- freestanding (210)-oriented antipolar Pbca HfO2 thin film with a thickness of 7 cation layers, Miller indices referred to a 10.0 × 5.2 × 5.0 Å cell, clean surface: r2SCAN on r2SCAN+rVV10 geometries (remark: not checked against measurements) surface formation energy (mean of both faces) 1.9 J m-2, ΔE_tot w.r.t. the bulk P21/c phase 659.4 meV per cation, parent bulk phase energy with the monoclinic (P21/c) bulk set to zero 44.1 meV per cation, absolute difference in E_vac between the top and bottom surfaces 0.12 eV
- freestanding (-101)-oriented monoclinic ZrO2 (P21/c) thin film with a thickness of 8 cation layers, O → NH substitution, 1 per 35 Å² on each side: PBEsol on r2SCAN+rVV10 geometries (remark: not checked against measurements) surface formation energy (mean of both faces, relative to the crystal and free NH3 and H2O at 0 K) 1.8 J m-2, E − E_ref (ref.: bulk monoclinic P21/c with isolated NH3 and H2O at 0 K) 501.7 meV per cation, surface functionalization energy per O replaced by NH (from the bare film, reactant NH3, byproduct H2O, negative if downhill) 1.051 eV
- freestanding (111)-oriented monoclinic Hf0.5Zr0.5O2 (P21/c) thin film with a thickness of 5 cation layers, Hf/Zr/Hf/Zr plane sequence, 2 substitutional NH on O sites per side per 49 Å² cell: one-shot HSE06 on r2SCAN+rVV10 orbitals and geometries (remark: not checked against measurements) surface formation energy (mean of both faces, relative to the crystal and free NH3 and H2O at 0 K) 1.9 J m-2, E − E_ref (ref.: bulk monoclinic P21/c with isolated NH3 and H2O at 0 K) 578.7 meV per cation, surface functionalization energy per O replaced by NH (from the bare film, reactant NH3, byproduct H2O, negative if downhill) 0.915 eV